Simulation summary

formula  symmetry  case  functional  result
NaFe₄As₁₂  Im-3, #204  -  r2SCAN  calculated VBM–CBM gap 0.0 eV
Ga₂ZrO₃  Pc, #7  -  r2SCAN  magnetization M 0.0 μ_B/atom
Zr₂VB₂  P4/mbm, #127  -  r2SCAN  G 131.6 GPa; tensile modulus 314 GPa
BaIn₂Ge₆As₂  P6₃/mmc, #194  (10-10)-oriented surface  r2SCAN  surface formation energy 0.9 J m-2
CuO₂  Pbca, #61  -  r2SCAN+U  G 56 GPa; tensile modulus 145 GPa
MgMnB₄  P6/mmm, #191  -  r2SCAN  atomic volume 9 Å³/atom
Ti2VGa  F-43m  -  r2SCAN  enthalpy of formation -0.2 eV atom⁻¹
BiMnV₂Te₂  P-3m1, #164  -  r2SCAN+rVV10  magnetization M 0.7 μ_B/atom
Mg₅SiP₂  C2/c, #15  -  r2SCAN+rVV10  mass per unit volume 2.05 g/cm3; energy above the convex hull of competing phases 32 meV atom⁻¹; energy of cohesion 3.17 eV atom⁻¹
Na₃CoO₄  Pmn2₁, #31  -  r2SCAN+U  magnetization M 0.5 μ_B/atom
SrB₂O₃(OH)₂  P2₁/c, #14  -  HSE06  calculated minimum direct band gap 7.64 eV
W₂Mo₂Fe₃  P6/mmm, #191  -  r2SCAN  atomic volume 14 Å³/atom